Simulation summary

1. As vacancy near the Al2O3/cation-terminated In0.5Ga0.5As(001) interface, 2.0 Å into the In0.5Ga0.5As from interface 1, the upper cation-terminated (001) face of In0.5Ga0.5As against Al2O3: HISS (remark: one site in one model; one charge is only metastable; includes a wider rearrangement of the stack; the same calculation in HSE06 missed its lab check) energy of the +3/+1 transition level relative to the valence-band edge of In0.5Ga0.5As -0.31 eV, energy of the +2/+1 transition level relative to the valence-band edge of In0.5Ga0.5As -0.97 eV, energy of the +1/0 transition level relative to the valence-band edge of In0.5Ga0.5As 0.92 eV, energy of the -1/-2 transition level relative to the valence-band edge of In0.5Ga0.5As 2.26 eV, energy of the -1/-3 transition level relative to the valence-band edge of In0.5Ga0.5As 1.89 eV, energy of the -2/-3 transition level relative to the valence-band edge of In0.5Ga0.5As 1.53 eV
2. H interstitial near where pseudomorphic In0.5Ga0.5As meets the (001) face of InP, 3.1 Å into the In0.5Ga0.5As from interface 1, bonded to 1 As at charge +1, bonded to 1 Ga at charge -1: HSE (remark: one site in one model; one charge is only metastable; this method missed its lab check) energy of the +1/0 transition level relative to the valence-band edge of In0.5Ga0.5As 1.10 eV, conduction band minimum of In0.5Ga0.5As minus the (+1/0) charge transition level -0.59 eV, energy of the +1/0 transition level relative to the valence-band edge of InP 1.57 eV, conduction band minimum of InP minus the (+1/0) charge transition level -0.25 eV, energy of the +1/-1 transition level relative to the valence-band edge of In0.5Ga0.5As 0.75 eV, conduction band minimum of In0.5Ga0.5As minus the (+1/-1) charge transition level -0.23 eV